At the r²SCAN level, Sc4HfAg (P4/mmm) shows a D(E_F) of 1.22 per eV per atom.

At the r²SCAN+rVV10 level, CaLa2BiN (P4/mmm) shows a D(E_F) of 0.64 per eV per atom.

At the r²SCAN level, AgAu2Zn2 (P4/mbm) shows a D(E_F) of 0.26 per eV per atom.

At the r²SCAN level, Y11Pd4Al9 (Cmmm) shows a D(E_F) of 0.46 per eV per atom.